Computed values

NbTc2Ge (Fm-3m)
functional: r²SCAN
theoretical band gap Eg: 0.00 eV

HAsOI2 (P-1)
functional: r²SCAN+D4
theoretical band gap Eg: 2.37 eV